First-principles data

According to r²SCAN+rVV10, a Ni atom (in C5H5Ni; bonded to 5 C, and to 3 O of the surface) of the adsorbed product of the step O-H* + NiCp2 → O-Ni(C5H5)* + CpH on hydroxylated α-Al2O3(0001), with 15.3 bridging OH per nm² (coverage 0.73 per nm²) (remark: the product may have lower forms) has a Ni-C bond length (min) of 2.19 angstrom, a distance from Ni to its farthest bonded C neighbor of 2.22 angstrom, a minimum Ni–O bond distance to the substrate of 1.94 angstrom, a largest Ni(adsorbate)–O(surface) bond distance of 2.11 angstrom and a perpendicular height above the outermost heavy atom of the adsorbate-free substrate of 1.4 angstrom.